Computed values

GGA-PBEsol gives monoclinic AuSn3Sb [No. 14] a bulk modulus K of 54 GPa.
PET-OMat-S (machine-learned potential) gives AgZnVO4 [I-4] a bulk modulus K of 56 GPa.
PET-OMat-S (machine-learned potential) predicts that trigonal Nb4W3C3N4 [No. 156] has a bulk modulus K of 330 GPa.
PET-OMat-S (machine-learned potential) gives CaMnFeC2 [Fdd2] a bulk modulus K of 186 GPa.